Calculated properties

Within HSE06 ΔSCF on r2SCAN+rVV10 geometries, a Ga atom (in C2H6GaO; bonded to C and O, and to 2 O of the surface) of the adsorbed product of the step O-GaEt2* + H2O → O-GaEt(OH)* + C2H6 (earlier: GaEt3 binds at O-H and loses Et as C2H6) on InGaZnO4 (amorphous, 6.9 surface OH per nm²) (surface concentration Γ = 0.86 nm⁻²) (remark: not checked against measurements; one small patch, and a learned potential made the glass; the surface is metastable, as it has a lower form; the product may have lower forms) is found to have a core-level Ga 2p3/2 binding-energy shift (relative to Ga bonded to 3 C in gaseous GaEt3) of -0.34 eV.
Within HSE06-D3(BJ)//r2SCAN+rVV10, the etch step (*O)SiCl3 + HF(g) → *OH + SiCl3F(g) (HF breaking the last Si-O back bond; once the site has reacted with 1 HCl) on α-quartz SiO2(0001) with 9.7 geminal silanols per nm² (1.44 nm² cell) (remark: not checked against measurements) is found to have an E_ads of the reactant (negative if bound) of -0.41 eV, an overall reaction energy (isolated reactants to isolated products) of -0.37 eV, a reaction energy ΔEr (free reactants to adsorbed products, desorption excluded) of -0.87 eV and a desorption energy of the gas-phase product of 0.50 eV.